Compound	Space group	Method	Remark	Result
trigonal ZnNi2Si2 (11-20)	P-3m1	r2SCAN	on (11−20), O next to Zn, H to Ni and Si	r2SCAN activation energy for dissociation of adsorbed H2O 0.83 eV; DFT-r2SCAN reaction barrier for H2O dissociation starting from the free molecule and clean surface 0.34 eV; transition-state energy ETS for dissociative adsorption of H2O (r²SCAN) 0.339 eV
orthorhombic NiVSi (210)	Pnma	r2SCAN	on (210), O next to V, H to Ni and V	r2SCAN activation energy for dissociation of adsorbed H2O 0.82 eV; r2SCAN dissociative adsorption energy of H2O (adjacent fragments) -1.69 eV; transition-state energy ETS for dissociative adsorption of H2O (r²SCAN) -0.054 eV